HSE run on Ta2W3, (001)-cut slab, around 8 Å thick, {100} surface in the parent cubic setting, substitutional Mo on the outermost W sites finished: density of states N(E) averaged over approximately EF ± 0.2 eV = 1.205 states/eV per atom
GGA-PBEsol run on monoclinic La2Ni [#12], (110) facet, 10.5 Å slab finished: density of states N(E) averaged over approximately EF ± 0.2 eV = 1.301 states/eV per atom
HSEsol run on NbNi8, (100)-cut slab, around 11 Å thick, {110} surface in the parent cubic setting, substitutional Cu on the outermost Ni sites finished: density of states N(E) averaged over approximately EF ± 0.2 eV = 0.315 states/eV per atom, spin polarisation in the vicinity of the Fermi level = -14.03 %, largest atomic spin magnetic moment = 0.637 Bohr magnetons
GGA-PBEsol run on rhombohedral La2IrAg [#166], (10-10) facet, 12.1 Å slab finished: density of states N(E) averaged over approximately EF ± 0.2 eV = 0.764 states/eV per atom
GGA-PBEsol run on tetragonal Fe4Co3 [#139], (100) facet, 4.2 Å slab finished: density of states N(E) averaged over approximately EF ± 0.2 eV = 1.391 states/eV per atom, spin polarisation in the vicinity of the Fermi level = -68.53 %, largest atomic spin magnetic moment = 2.953 Bohr magnetons
r²SCAN run on tetragonal Hf2TaIr [#123] finished: density of states N(E) averaged over approximately EF ± 0.2 eV = 0.765 states/eV per atom, mean Fermi velocity ⟨vF⟩ = 4.095 10⁵ m/s
GGA-PBEsol run on tetragonal CaAg3In [#107], (100) facet, 10.3 Å slab finished: density of states N(E) averaged over approximately EF ± 0.2 eV = 0.487 states/eV per atom
optB88-vdW run on tetragonal HfZr4Zn5 [#123], (110) facet, 4.6 Å slab finished: density of states N(E) averaged over approximately EF ± 0.2 eV = 0.960 states/eV per atom
HSE12s run on monoclinic Y6GeTe3Se2 [#12], (010) facet, 6.2 Å slab finished: density of states N(E) averaged over approximately EF ± 0.2 eV = 0.402 states/eV per atom
GGA-PBEsol run on TiFe2Co5 [I4/mmm] finished: density of states N(E) averaged over approximately EF ± 0.2 eV = 0.872 states/eV per atom, spin polarisation in the vicinity of the Fermi level = -77.62 %, G_Hill = 74.40 GPa, Young's modulus (Voigt–Reuss–Hill average) = 200.7 GPa, C11 = 342.5 GPa, C12 = 109.5 GPa
HSE run on monoclinic TiTa2Nb2 [#12] finished: density of states N(E) averaged over approximately EF ± 0.2 eV = 1.146 states/eV per atom
HSE run on Hf3RhCo2Al3, (10-10)-cut slab, roughly 12 angstroms thick, using the ordered phase's crystallographic axes, outermost hafnium atoms replaced by zirconium finished: density of states N(E) averaged over approximately EF ± 0.2 eV = 0.592 states/eV per atom
GGA-PBEsol run on monoclinic Ta4CN [#12], (010) facet, 4.6 Å slab finished: density of states N(E) averaged over approximately EF ± 0.2 eV = 0.676 states/eV per atom
r2SCAN+rVV10 run on RuRhTe4 [P21/c], (001) surface, 12.8 Å film finished: density of states N(E) averaged over approximately EF ± 0.2 eV = 0.443 states/eV per atom
r2SCAN+SOC run on TaSi2C3 [Cmc21], (110) surface, 9.8 Å film finished: density of states N(E) averaged over approximately EF ± 0.2 eV = 0.355 states/eV per atom
GGA-PBEsol run on trigonal Nb2Ru [#164] finished: density of states N(E) averaged over approximately EF ± 0.2 eV = 0.489 states/eV per atom
r2SCAN+SOC run on Ba2Mg2ScBi4 [C2/m], (001) surface, 21.6 Å film finished: density of states N(E) averaged over approximately EF ± 0.2 eV = 0.227 states/eV per atom
GGA-PBEsol run on tetragonal MgPt2In [#139] finished: density of states N(E) averaged over approximately EF ± 0.2 eV = 0.238 states/eV per atom, mean Fermi velocity ⟨vF⟩ = 10.30 10⁵ m/s, G_Hill = 62.37 GPa, Young's modulus (Voigt–Reuss–Hill average) = 165.3 GPa, C11 = 219.0 GPa, C12 = 111.2 GPa
GGA-PBEsol run on YTiNbIr2 [I-4m2], (100) surface, 6.5 Å film finished: density of states N(E) averaged over approximately EF ± 0.2 eV = 1.089 states/eV per atom
HSE run on V2WRh [P4/mmm], (110) surface, 6.4 Å film finished: density of states N(E) averaged over approximately EF ± 0.2 eV = 0.782 states/eV per atom
r2SCAN+rVV10 run on orthorhombic ScGeTe4 [#36], isolated sheet, layer count 1 finished: density of states N(E) averaged over approximately EF ± 0.2 eV = 0.380 states/eV per atom
r²SCAN run on tetragonal Zr2CoNiSb2 [#122], (110) facet, 4.3 Å slab finished: density of states N(E) averaged over approximately EF ± 0.2 eV = 1.396 states/eV per atom
r2SCAN+D3(BJ)-ATM run on tetragonal Ba2CuO4 [#139], (001) facet, 19.1 Å slab finished: density of states N(E) averaged over approximately EF ± 0.2 eV = 0.495 states/eV per atom
HSE run on Fe4PtNi [Pmmm], (110) surface, 4.2 Å film finished: density of states N(E) averaged over approximately EF ± 0.2 eV = 0.334 states/eV per atom, largest atomic spin magnetic moment = 3.387 Bohr magnetons
GGA-PBEsol run on Ag5Al2 [R-3m] finished: density of states N(E) averaged over approximately EF ± 0.2 eV = 0.278 states/eV per atom
TM run on trigonal CrFe3Sb4 [#164], (10-10) facet, 3.4 Å slab finished: density of states N(E) averaged over approximately EF ± 0.2 eV = 0.606 states/eV per atom, spin polarisation in the vicinity of the Fermi level = -51.86 %, largest atomic spin magnetic moment = 3.624 Bohr magnetons
r²SCAN run on rhombohedral V6Mo [#148], (11-20) facet, 16.7 Å slab finished: density of states N(E) averaged over approximately EF ± 0.2 eV = 1.406 states/eV per atom
HISS run on Zr4ZnIn [C2/m] finished: density of states N(E) averaged over approximately EF ± 0.2 eV = 0.569 states/eV per atom
HSE12s run on monoclinic La3Cu2Zn7 [#12], (100) facet, 8.8 Å slab finished: density of states N(E) averaged over approximately EF ± 0.2 eV = 0.599 states/eV per atom
HSE run on hexagonal NbCrGaC [#186] finished: density of states N(E) averaged over approximately EF ± 0.2 eV = 0.393 states/eV per atom
MS-B86bl run on diyttrium carbide electride, (10-11) facet, 9.1 Å slab finished: density of states N(E) averaged over approximately EF ± 0.2 eV = 1.003 states/eV per atom
r²SCAN run on tetragonal Ta5Mo4Pt [#123] finished: density of states N(E) averaged over approximately EF ± 0.2 eV = 0.662 states/eV per atom